First-principles data

- SrAu2ZnGa (I-4m2, tetragonal), (100)-oriented surface, slab thickness = 10.7 Å: DFT-r2SCAN electron work function 3.6 eV
- ZrNb3Ta2Au4 (Amm2, orthorhombic): DFT-r2SCAN V/N 18 Å3/atom
- Ag3Te2 (P-421m, tetragonal): DFT-PBEsol average DOS within approximately ±0.2 eV of the Fermi level 0.723 states/eV per atom
- LaSn2Sb (P4/mmm, tetragonal), point defect As_Sb, on 1 of 8 sublattice sites: DFT-PBEsol substitutional energy 0.0 eV
- Ti2Co2Pd (P4/mbm, tetragonal), (101)-oriented surface, slab thickness = 7.9 Å: DFT-PBEsol electron work function 4.0 eV
- SrCoZnP (P4/nmm): MACE-MPA-0 (machine-learned potential) enthalpy of formation -0.6 eV per atom
- kesterite CZGeS (I-4, tetragonal), point defect Ru_Zn, on 1 of 4 sublattice sites: DFT-PBEsol M_tot per cell 2 μB, maximum local spin moment 0.892 μB
- SrLaCo (Cmcm, orthorhombic), (100)-oriented surface, slab thickness = 3.9 Å: DFT-PBEsol (remark: doubtful: a label or description may not fit the structure that was computed) average nearest-neighbor distance 2.484 angstrom, film thickness measured between the outermost atomic centers 5.803 angstrom, minimum atomic pair distance r_min 2.180 angstrom
- Y5Bi4S (I4/m), neutral S-on-Bi antisite, 30-atom cell, from the pure elements: r²SCAN+SOC (remark: doubtful: it includes the strain energy of another functional's geometry) E_f -1.8 eV
- CeTiGe (P4/nmm): DFT-r2SCAN net magnetization 0.7 μB per atom
- LaRuSbO6 (P312, trigonal), (11-20)-oriented surface, slab thickness = 5.3 Å: N12 maximum local spin moment 0.987 μB
- Ti2Fe3Sb2 (R3m, rhombohedral), (11-20)-oriented surface, slab thickness = 10.4 Å: DFT-PBEsol ionisation energy 4.2 eV
- SrCaGe (P4/nmm, tetragonal): DFT-HSE06 calculated band gap Eg 0.9 eV
- molybdenum dinitride (MoN2) (P-6m2, hexagonal): DFT-HSE06 calculated maximum gap around the Fermi energy 1.301 eV, calculated highest occupied to lowest unoccupied eigenvalue gap 1.301 eV
- Co2Al3 (R-3m, rhombohedral): r²SCAN+rVV10 average DOS within approximately ±0.2 eV of the Fermi level 0.592 states/eV per atom, spin polarization near the Fermi level -48.72 %, maximum local spin moment 1.094 μB
- SrPdSi3 (I4mm): DFT-PBEsol (remark: without LO-TO splitting) highest phonon wavenumber at q = 0 (without LO–TO splitting) 349 cm-1